When monoclinic CaBaH₂O₂At₂ in No. 8 is calculated with DFT-PBEsol (remark: without LO-TO splitting), the top zone-centre optical mode is 3624 cm⁻¹. When orthorhombic CuRuO₃ in No. 47 is calculated with MACE-MPA-0 (machine-learned potential), the E_f is -0.82 eV per atom. In experiments on unstrained PbCl2 (orthorhombic, Pnma), the band gap is 4.86 eV (5 K, from n=1 and n=2 excitons, assumed hydrogenic, exciton series). We ran DSH on monoclinic lead chloride in No. 11 (+0.5% biaxial strain in the (100) plane) and found that its computed band gap is 5.32 eV. When orthorhombic AlVTi₂N₂ in No. 44 is calculated with PET-OMat-S (machine-learned potential), the bulk modulus B is 165 GPa. We ran DFT (r2SCAN) on monoclinic Al₂Ag₂SO₃ in No. 7 and found that its E_f is -1.81 eV per atom. When monoclinic Al₄Sc₃YGe₄ in No. 8 is calculated with N12, the E_f is -0.68 eV per atom. We ran DFT (r2SCAN) on cubic SnZnCs₂Cl₆ in No. 225 and found that its hole effective mass mh* harmonically averaged over directions is 0.629 m₀. We ran N12-SX on cubic ZnPtNiMg in No. 216 and found that its N(E) within ~0.2 eV of EF is 0.338 states/eV per atom and its mean Fermi speed is 8.755 10⁵ m/s. We ran DFT (r2SCAN) on tetragonal GaK₄Br₅ in No. 79 (+3% biaxial strain in the (001) plane, other dimensions held) and found that its frequency of the lowest Γ-point optical mode (negative values denote imaginary frequencies) is 21.66 cm⁻¹, its average high-frequency dielectric constant is 2.757, its static refractive index n(0) averaged over directions is 1.661 and its birefringence Δn (ne − no) is 0.018. When CsCl-type InPd (+0.75% uniaxial strain along [111]) is calculated with LDA+SOC, the V/N is 16.6 Å^3/atom. We ran hybrid DFT (HSE06) on tetragonal Zn₃AuPd₂ in No. 123 (at 5 GPa) and found that its computed band gap is 0.00 eV. We ran MACE-MPA-0 (machine-learned potential) on monoclinic In₃Al₂ScSe₆ in No. 8 and found that its polycrystalline transverse sound velocity is 1.806 km s⁻¹ and its Debye temperature from elastic wave velocities is 206.1 K.